Computed values

Crystal  Theory  Ideal work of separation [J m⁻²]  Shortest film–substrate distance [Å]  Interfacial dipole shift [eV]
cubic SnF<sub>3</sub>(100) on top of tetragonal BiOF(001)  r2SCAN+rVV10  0.357  2.15  1.19